DFT results

Zr2Ru3PdSi3 (Amm2, orthorhombic)
functional: r2SCAN+SOC
density of states within about 0.2 eV of the Fermi level: 0.634 states/eV per atom

WMoAs2Br2 (P3m1, trigonal), neutral vacant arsenic site (Vac_As) (next to 3 W), periodic cell with 24 atoms
functional: DSH
net spin moment of the cell: 1 μB
largest spin moment on one atom: 0.351 μB

(0001)-oriented V2WMo2 surface (R-3m, rhombohedral), d_slab = 13.3 Å
functional: HSE06
theoretical band gap: 0.0 eV

ScPt2In, (110) film, ~7 Å thick, outermost In replaced by Al
functional: v2-sregTM
theoretical band gap: 0.0 eV

B-Ta2O5 (C2/c, monoclinic)
functional: HSE06
shortest distance between two atoms: 1.834 Å

Y5Ge3 (P63/mcm, hexagonal), zirconium substituting for yttrium (Zr_Y) (8-fold site), 1/20 substitution
functional: r²SCAN
substitution energy: 0.5 eV

Ti2Nb2In, (010) film, thickness ≈ 11 Å, indices referred to the ordered cell, Sn substituted for the outermost In
functional: r²SCAN
remark: doubtful: the cell isn't fully relaxed
density of states within about 0.2 eV of the Fermi level: 0.924 states/eV per atom
spin polarisation near the Fermi level: 27.08 %
largest spin moment on one atom: 1.267 μB

chalcopyrite CdSnAs2 (I-42d), Ag substituting for Cd, 1 in 8
functional: B1WC
largest spin moment on one atom: 0.055 μB

CaV2Ga4 (I4/mmm, tetragonal)
functional: PET-OMAD-S (machine-learned potential)
formation energy: -0.4 eV/atom

Y2Rh2Zn (C2/c, monoclinic)
functional: optB88-vdW
density of states within about 0.2 eV of the Fermi level: 0.531 states/eV per atom

Mo8CP3 (P422, tetragonal)
functional: HSE06
volume: 13 Å³/atom

Rh2CuNiAl2 (Fmm2)
functional: PBEsol
volume: 15 Å³/atom

Cu2GaAlS4 (I-42m, tetragonal), chlorine substituting for sulfur (Cl_S), 1/16 substitution
functional: DD-RSH-CAM
theoretical gap between filled and empty levels: 0.000 eV

LaZrGe (I4/mmm, tetragonal), tin substituting for germanium (Sn_Ge), 1/10 substitution
functional: HSE06
remark: doubtful: it includes the strain energy of another functional's geometry
substitution energy: 0.4 eV

SrCuBi (P-6m2, hexagonal)
functional: PBEsol
formation energy: -0.5 eV/atom

Cs2NaAuF6 (I4/mmm, tetragonal), oxygen substituting for fluorine (O_F) (6-fold site), 1/18 substitution
functional: HSE06
theoretical gap between filled and empty levels: 2.790 eV
net spin moment of the cell: 1 μB
largest spin moment on one atom: 0.720 μB